When interstitial C near SiO2 on the (0001) and (000-1) faces of 4H-SiC (1.0 Å into the amorphous SiO2 from interface 1, the Si face, (0001), of 4H-SiC against SiO2, bonded to 1 H + 1 O + 1 Si at charge +2, bonded to 1 O + 3 Si at charge -2) is calculated with HISS (remark: one site in one model; one charge is only metastable; includes a wider rearrangement of the stack; the same calculation in HSE06 missed its lab check), the defect level (-1/-2) above E_V of 4H-SiC is 4.34 eV.